- H interstitial defect in amorphous In$_{2}$O$_{3}$: r2SCAN + transition-state theory (remark: a learned potential made the glass; the activation energy is too high, to judge by measurements) standard deviation among samples of the activation energy of the defect diffusivity D, charge +1, 100 to 400 °C 0.09 eV
- Tl-substituted Si$_{3}$Ge (P-4m2, 12.5% of the Ge sublattice, dopant concentration 1.5×10²¹ cm⁻³), ordered alloy supercell, periodic charge-neutral doping, pristine r2SCAN lattice constants, SOC not included: LAK on r2SCAN geometries (remark: not checked against measurements) impurity potential seen by holes 0.34 eV from E$_{V}$ at a crystal momentum transfer of 0.81 Å⁻¹ (rms matrix element × V$_{cell}$) 180 eV Å³
- gas-phase ligand exchange between WH$_{2}$(CH$_{3}$)$_{4}$ and SiH$_{4}$ to form WH$_{3}$(CH$_{3}$)$_{3}$ and SiH$_{3}$CH$_{3}$: transition-state theory with Eckart tunneling on ωB97M-V//ωB97X-D3(BJ) (remark: not checked against measurements; part of the path wasn't followed, so the barrier may be higher) common logarithm of the limiting high-pressure reaction probability per collision at 100 °C -11.8, common logarithm of the limiting high-pressure reaction probability per collision at 200 °C -10.5, common logarithm of the limiting high-pressure reaction probability per collision at 300 °C -9.6, common logarithm of the limiting high-pressure reaction probability per collision at 400 °C -9.0
- gas-phase dissociation VCl3(NEt2) → VCl2(NEt2) + Cl: ωB97M-V//ωB97X-D3(BJ) (remark: not checked against measurements; a structure keeps a stray imaginary mode) bond dissociation energy (BDE) at 0 K 3.14 eV
- a-InZnO (In:Zn = 5:1), O atom (bonded to 4 In at 2.08 to 2.32 Å), quenched structure 5, no defects: HSE06 on r2SCAN geometries (remark: such values missed their lab check; a learned potential made the glass) nuclear quadrupole coupling constant C_Q of ¹⁷O 2.73 MHz
- lone aluminum adatom on the bare ($\bar{1}$11) facet of monoclinic-phase ZrO$_{2}$: DFT-PBEsol (remark: the same calculation in r2SCAN+rVV10 missed its lab check on metal adatoms) energy of adsorption from the free atom (negative for stable adsorption) -2.599 eV
- Al$_{2}$SbAs (P$\bar{4}$m2, no. 115), interstitial H atom (H$_\text{i}$), ordered alloy: r2SCAN+rVV10 closest hydrogen–arsenic distance, charge state +1 1.52 Å, closest hydrogen–aluminum distance, charge state -1 1.77 Å
- one S atom on free-standing monolayer 1H-WSe2 with one Se vacancy in the upper face, at the transition state for passing through: r2SCAN+rVV10 (remark: bonds of the sheet break open) membrane deformation energy 4.00 eV, net spin magnetisation 0.00 Bohr magnetons
- amorphous 1:4:1 indium-gallium-zinc oxide, Ga atom (bonded to 4 O; to 5 O without the defect; 2.42 Å from the defect) at an O vacancy holding two H (charge 0; as two H on metals; the missing O was bonded to 3 Ga and 1 Zn; nearest metals Ga at 1.7 Å, Ga at 2.0 Å, Ga at 2.4 Å, Zn at 2.7 Å and Ga at 3.5 Å): DFT-r2SCAN (remark: such values missed their lab check; a learned potential made the glass) ⁷¹Ga quadrupolar coupling constant C_Q 13.2 MHz, electric field gradient asymmetry parameter 0.75
- amorphous 3:1:2 indium-gallium-zinc oxide, In atom (bonded to 5 O; 3.47 Å from the defect) at an O vacancy with one H 2.0 Å away (charge -1; as H on metal; the missing O was bonded to 3 In; the metals nearest to the vacant site are In at 1.7 Å, In at 1.7 Å, In at 2.2 Å, Ga at 3.6 Å and Ga at 3.6 Å): LAK on r2SCAN geometries (remark: such values missed their lab check, which had only other elements; a learned potential made the glass; metals trap two of the electrons, and in HSE06 such forms are almost never as stable as charge +1) ¹¹⁵In quadrupolar coupling constant C_Q 162 MHz
- interstitial O near the interface of Hf0.5Zr0.5O2/SiO2 on Si(001), 0.9 Å into the amorphous SiO2 from interface 1, the upper (001) face of Si against SiO2, bonded to 2 Si at charge +1, bonded to 2 Si at charge -2: TASK (remark: one site in one model; its rebonding leaves an atom further out short of a bond; the defect moves or rebonds away from this site; not converged with the cell's size; the same calculation in HSE06 missed its lab check) effective correlation energy U_eff at charge state 0 0.79 eV
- gaseous ClO, name: chlorine monoxide: binary-encounter-Bethe (BEB) theory on G0W0 levels//ωB97X-D3(BJ) (remark: not checked against measurements) total electron impact ionisation cross-section at 100 eV 4.61 Å², total electron impact ionisation cross-section at 200 eV 3.82 Å², total electron impact ionisation cross-section at 500 eV 2.31 Å², total electron impact ionisation cross-section at 1000 eV 1.42 Å²
- intermediate of the gas-phase ligand exchange Ti(N(CH3)2)2Cl2 + Al(CH3)3 → Ti(N(CH3)2)2(CH3)Cl + Al(CH3)2Cl, singlet spin state, old bonds retained alongside the new: ωB97M-V//ωB97X-D3(BJ) (remark: not checked against measurements) ΔH(298 K) relative to separated reactants -25.5 kJ/mol
- a-InGaO (In:Ga = 1:5), O atom (bonded to 1 In and 3 Ga; to 1 In and 2 Ga without the defect; 3.92 Å from the defect) at an O vacancy (charge +2; the missing O was bonded to 3 Ga; nearest metals Ga at 1.9 Å, Ga at 2.2 Å, Ga at 2.8 Å, Ga at 3.0 Å and Ga at 3.3 Å): DFT-r2SCAN (remark: such values missed their lab check; a learned potential made the glass; includes a lasting rearrangement of the glass) nuclear quadrupole coupling constant C_Q of ¹⁷O -2.18 MHz, electric field gradient asymmetry parameter 0.58
- a Si dangling bond (backed by two Ge and one O) near the interface of HfO2/SiO2 on Si0.75Ge0.25(001) strained to Si, 0.4 Å into the Si0.75Ge0.25 from interface 4, the lower (001) face of Si0.75Ge0.25 against SiO2, total charge +1, reaction: Si-H → bare Si + H on a nearby anion: DFT-r2SCAN (remark: one path at one site in one model; the products have a lower arrangement; only H's modes are counted; the same calculation in HSE06 missed its lab check) zero-point energy of the transition state minus that of the reactant state, with hydrogen -0.085 eV, zero-point energy of the transition state minus that of the reactant state, with deuterium -0.060 eV, zero-point correction to the reverse barrier with hydrogen -0.168 eV, ZPE correction to the reverse activation energy (D) -0.119 eV, ΔE$_{ZPE}$ (reaction, H) 0.083 eV, reaction-energy shift from zero-point motion for ²H 0.059 eV
- h-BN (P63/mmc), Be on B's site, net spin 1 μB at charge 0 and 0 μB at charge -1: DD-r2SCAN (remark: such values missed their lab check) energy released on relaxing charge state 0 from the equilibrium geometry of charge state -1 to its own 0.42 eV, Huang–Rhys factor in charge state 0, starting from the geometry of charge state -1 3.1, effective phonon energy ħΩ in charge state 0, along the 0/-1 configuration coordinate 119 meV, energy released on relaxing charge state -1 from the equilibrium geometry of charge state 0 to its own 0.51 eV, Huang–Rhys factor in charge state -1, starting from the geometry of charge state 0 3.5, effective phonon energy ħΩ in charge state -1, along the 0/-1 configuration coordinate 137 meV
- Si$_{0.5}$Ge$_{0.5}$(100) with OH and H coadsorbed at the Si and Ge sites, respectively, of every dimer, on alternate sides of the row, I atom (in H2ISi; bonded to Si; accepting an H bond from O) of reacted SiH2I2 (split into H2ISi (on Ge) and I (on Si)), surface coverage 0.82 nm⁻²: r2SCAN ΔSCF on r2SCAN+rVV10 geometries (remark: its lab check passed, but had no case like this; one random arrangement of the alloy; other products may be lower) E$_{B}$(I 3d5/2) (adsorbate-free surface E$_{vac}$ = 0, calibrated to one experimental line) 624.73 eV
- wurtzite GaN, vacancy–P complex (V$_\text{N}$–P$_\text{N}$), charge +1, C1 symmetry, atom: the defect's P, with 4 Ga as neighbours: DFT-r2SCAN Einstein frequency along the stiffest axis (all other atoms fixed) 441 cm-1, single-atom vibrational frequency along the axis of intermediate stiffness with all other atoms frozen 434 cm-1, Einstein wavenumber along the softest principal axis (all other atoms fixed) 408 cm-1
- C$_{2}$H$_{4}$NO$_{2}$⁻ binding to [Ru(C$_{2}$H$_{4}$NO$_{2}$)(H$_{2}$O)$_{4}$]⁺ in water to give [Ru(C$_{2}$H$_{4}$NO$_{2}$)$_{2}$(H$_{2}$O)$_{2}$] with release of 2 H$_{2}$O, ligand, in any protonation state: glycinate: ωB97M-V/SMD//B3LYP-D4 with 12 explicit outer waters (remark: this method missed its lab check; the method's mean absolute error on like measurements is 2.5 log units) log₁₀ K$_{bind}$ (25 °C) 11.5, standard reaction Gibbs energy at 25 °C -65.6 kJ/mol
- amorphous 4:2:3 indium-gallium-zinc oxide, Ga atom (with a share of the trapped electrons; neighbours O at 1.84, 1.90 and 2.02 Å; nearest metal Zn at 2.50 Å; 1.49 Å from the defect) at an O vacancy (charge 0; the missing O was bonded to 1 In, 1 Ga and 2 Zn; nearest metals Ga at 1.5 Å, Zn at 1.7 Å, Zn at 2.1 Å, In at 2.4 Å and Zn at 3.4 Å): LAK on r2SCAN geometries (remark: such values missed their lab check; a learned potential made the glass; the sign means little, as η is near 1) ⁷¹Ga quadrupolar coupling constant C_Q 25.2 MHz, electric field gradient asymmetry parameter 0.90
- a Ga vacancy with added H near the interface of amorphous HfO2 on amorphous InGaZnO4, 1.0 Å into the amorphous InGaZnO4 from interface 1: DFT-r2SCAN (remark: one site in one model; includes a wider rearrangement of the stack; not checked against measurements) H binding energy at fixed charge state q = 0 (free-atom reference, positive = bound) 4.32 eV, H binding energy at fixed charge state q = -1 (free-atom reference, positive = bound) 3.32 eV
- a-GaZnO (Ga:Zn = 1:1), O atom (bonded to 4 Zn; 3.20 Å from the defect) at an O vacancy (charge 0; the missing O was bonded to 2 Ga and 1 Zn; nearest metals Ga at 1.6 Å, Zn at 1.7 Å, Ga at 2.8 Å, Zn at 3.0 Å and Ga at 3.2 Å): DFT-r2SCAN (remark: not checked against measurements; a learned potential made the glass; with the core hole its sign may differ) O 1s BE shift (initial state only) vs. mean O BE of the defect-free film -0.64 eV, O 1s BE shift (initial state only, same atom, defective minus pristine) -0.06 eV
- hydroxylated α-Al2O3(0001), with 15.3 bridging OH per nm², C atom (in a molecule with no bond to the surface; bonded to 3 H and C; one of 3 alike) of intact adsorbed (3-aminopropyl)triethoxysilane, coverage 0.73 per nm²: r2SCAN+rVV10 d(C–H) 1.09 Å, r(C-C) 1.51 Å, height along the surface normal, measured from the adsorbate-free slab's topmost heavy atom 3.4 Å
- CO-covered Al-terminated Ni$_{2}$Al$_{3}$(10$\bar{1}$1), cell cross-section 1.21 nm^2: optB88-vdW//rev-vdW-DF2 (remark: not checked against measurements) integral adsorption energy per adsorbate at 0.8 nm⁻² (negative if bound) -1.44 eV, integral adsorption energy per adsorbate at 4.1 nm⁻² (negative if bound) -1.17 eV, integral adsorption energy per adsorbate at 5.8 nm⁻² (negative if bound) -1.10 eV, integral adsorption energy per adsorbate at 9.9 nm⁻² (negative if bound) -0.87 eV, integral adsorption energy per adsorbate at 12.4 nm⁻² (negative if bound) -0.77 eV